VCo3 (Pm-3m), (111) surface, 6.0 Å film by DFT-PBEsol (remark: doubtful) → mean nearest-neighbour (NN) spacing 2.425 Å, geometric slab thickness excluding atomic radii 3.969 Å, smallest interatomic separation 2.411 Å
Au7Sb3 (C2/m, No. 12) by DFT-PBEsol → bulk modulus B0 122 GPa